{"compound": "wurtzite-type GaN with zinc substituted on 8.33% and zirconium on 8.33% of the cation sites", "system": "(0001) film, εxx = εyy = 0%, single SQS cell (Ga40Zn4Zr4N48), lowest unconstrained switching pathway found, 48 f.u. switched", "method": "HSE06 on r²SCAN+rVV10 geometries", "remark": "not checked against measurements", "ferroelectric switching barrier [meV per formula unit]": 94.7}